Calculated properties

Mo2Se3S [P3m1] was studied in r²SCAN+rVV10, where its m_e* in the ab plane equals 0.51 m0 and its electron effective mass m_e* along the c direction equals 9.4 m0. Within r2SCAN, Tl3HgZn2F9 [#164] is found to have a m_e* in the ab plane of 2.5 m0 and an electron effective mass m_e* along the c direction of 2.2 m0. Ca(XeF2)4(AsF6)2 [#4] was studied in r²SCAN+rVV10, where its electron effective mass m_e* at 2° from a equals 1.7 m0, its conduction-band effective mass along b equals 2.0 m0 and its m_e* (2° from c*) equals 5.4 m0. ZnGa2SeS3 [#1] was studied in r2SCAN, where its effective mass m_n* for electrons 17° away from [10−1] equals 0.22 m0, its effective mass m_n* for electrons 23° away from [1−10] equals 0.23 m0 and its m_e* (16° from c*) equals 0.28 m0. Eu2BrClF2 [P4mm] was studied in r2SCAN, where its m_e* in the ab plane equals 0.52 m0 and its electron effective mass m_e* along the c direction equals 1.1 m0. TlReF6 [#12] was studied in r2SCAN, where its effective mass m_n* for electrons 2° away from [101] equals 17 m0, its effective mass m_n* for electrons 16° away from [10−1] equals 31 m0 and its conduction-band effective mass along b equals 33 m0. Sr3La2UN6 [C2/m] was studied in r2SCAN, where its effective mass m_n* for electrons 13° away from [101] equals 1.9 m0, its conduction-band effective mass along b equals 2.3 m0 and its effective mass m_n* for electrons 13° away from [10−1] equals 2.7 m0. Within r²SCAN+rVV10, C5H4O3 [#19] is found to have an electron effective mass m_e* along the a direction of 1.9 m0, a conduction-band effective mass along b of 15 m0 and an electron effective mass m_e* along the c direction of 27 m0. Within r²SCAN+rVV10, Rb2ZnPH [P21/m] is found to have a conduction-band effective mass along b of 0.47 m0, an effective mass of electrons at an angle of 8° to the normal of the (100) plane of 0.51 m0 and an electron m* at 8° relative to the c axis of 0.67 m0. Within r2SCAN, Cu2ZnSiSe2S2 [Fmm2] is found to have a conduction-band effective mass along b of 0.19 m0, an electron effective mass m_e* along the a direction of 0.20 m0 and an electron effective mass m_e* along the c direction of 0.24 m0. Ba2FeV2O9 [#11] was studied in r²SCAN+U, where its conduction-band effective mass along b equals 4.4 m0, its electron m* at 6° relative to the c axis equals 13 m0 and its effective mass of electrons at an angle of 6° to the normal of the (100) plane equals 43 m0. Within r2SCAN, CsNa2CuO2 [#58] is found to have a conduction-band effective mass along b of 0.48 m0, an electron effective mass m_e* along the c direction of 0.86 m0 and an electron effective mass m_e* along the a direction of 1.1 m0. K3Ac3NpO8 [#166] was studied in r2SCAN, where its m_e* in the ab plane equals 3.0 m0 and its electron effective mass m_e* along the c direction equals 4.4 m0. MgGeWO6 [#163] was studied in r2SCAN, where its m_e* in the ab plane equals 0.61 m0 and its electron effective mass m_e* along the c direction equals 4.9 m0. BaSrMgBi2 [#36] was studied in r²SCAN+rVV10, where its electron effective mass m_e* along the a direction equals 0.14 m0, its electron effective mass m_e* along the c direction equals 0.65 m0 and its conduction-band effective mass along b equals 0.78 m0. RbInMo2O8 [#62] was studied in r2SCAN, where its conduction-band effective mass along b equals 1.5 m0, its electron effective mass m_e* along the a direction equals 15 m0 and its electron effective mass m_e* along the c direction equals 30 m0.